Calculated properties

## polar Pca2₁ Hf0.5Zr0.5O2 with cation-site fractions of 6.25% Sc and 3.12% W, cell relaxed to zero stress, single Zr15Hf14Sc2WO64 SQS, all units switched together via the tetragonal structure
r2SCAN+rVV10 results
average anion displacement relative to the cations: 0.569 angstrom
effective charge of an anion over its travel: -1.96 e

## polar orthorhombic (Pca21) HfO2 with Ca on 6.25% of the cation sites and compensating vacancies on 3.12% of the O sites, (001) film at -2% biaxial strain, one quasi-random Hf30Ca2O62 cell, uniform polarization reversal with the polar and spacer layers swapping roles
r2SCAN+rVV10 results
average anion displacement relative to the cations: 0.535 angstrom
effective charge of an anion over its travel: -2.04 e

## wurtzite AlN with 16.7% Ca and 16.7% Ti on the cation sublattice, (0001)-oriented film at -1% epitaxial strain, biaxial, one Al32Ca8Ti8N48 special quasirandom structure, uniform switching through the hexagonal layered (h-BN-type) phase
r2SCAN+rVV10 results
average anion displacement relative to the cations: 1.190 angstrom
effective charge of an anion over its travel: -3.00 e

## polar orthorhombic ZrO2 (space group 29) with cation-site In at 6.25% and compensating O vacancies on 1.56% of the O sublattice, film orientation (111), biaxial strain -2%, one Zr30In2O63 SQS, switching path: uniform, via tetragonal
r2SCAN+rVV10 results
average anion displacement relative to the cations: 0.558 angstrom
effective charge of an anion over its travel: -1.98 e